Calculated properties

We ran r²SCAN+U on MoO (P42/mmc) and found that its density ρ is 6.50 g cm⁻³ and its energy relative to competing phases is 245 meV atom⁻¹.

We ran GGA-PBEsol on Cu3Al (I4/mmm, no. 139) and found that its mean atomic volume is 11.9 A^3/atom.

When Ba2C12HF (P3m1, no. 156) is calculated with r²SCAN, the density ρ is 3.72 g cm⁻³, the energy relative to competing phases is 33 meV atom⁻¹, the cohesive energy is 6.65 eV per atom and the density of states at the Fermi level is 0.16 per eV per atom.

We ran r²SCAN's bands fitted to HSE06's (with spin-orbit coupling) on PtGeTe (P213, no. 198) and found that its band gap (+) or band overlap (−) of the band structure used, in HSE06 with SOC is 0.54 eV.